Calculated properties

| Compound | Space group | Method | Remark | Result |
|---|---|---|---|---|
| BaNi2InSn | P4/nmm | r²SCAN | - | 5p orbital population per In atom (occupied states) 2.3; occupied In 5p band center relative to the Fermi level -2.62 eV; 5s orbital population per Sn atom (occupied states) 1.6; occupied Sn 5s band center relative to the Fermi level -7.55 eV; 5p orbital population per Sn atom (occupied states) 3.3; occupied Sn 5p band center relative to the Fermi level -2.59 eV |
| Ba2In5P5 | Pnma | r2SCAN+rVV10 | - | stiffness coefficient c44 36.1 GPa; stiffness coefficient c55 24.7 GPa; stiffness coefficient c66 33.8 GPa |
| Pu2Br4F | R-3m | r2SCAN+U | - | electric field gradient Vzz at F 5.97 ×10²¹ V/m²; EFG asymmetry (F) 0.00 |
| HfTiSnC | P63mc | r²SCAN | - | stiffness coefficient c11 267 GPa; stiffness coefficient c12 78.8 GPa; stiffness coefficient c13 83.8 GPa; stiffness coefficient c33 275 GPa; stiffness coefficient c44 99.9 GPa |
| Pd4Sn3 | I4/mmm | r²SCAN | - | electronic DOS at the Fermi energy 0.34 per eV per atom |
| La2RuRh3 | P63/mmc | r²SCAN | metallic, and in good metals electrons carry most of the heat | B/G 3.44; vl 4.45 km/s; shear wave velocity 2.04 km/s; average elastic wave velocity vm 2.30 km/s; θD 257 K; minimum lattice thermal conductivity 0.67 W/(m K) |
| Rb3Ag4Cl9 | R-3m | r2SCAN+rVV10 | - | ΔEf -1.28 eV/atom |
| Rb2TlNbS4 | I-4 | r2SCAN+rVV10 shifted to the HSE06 gap | - | ordinary index no at 589 nm (E ⊥ c) 2.49; refractive index n in the crystallographic c direction at λ = 589 nm 2.31 |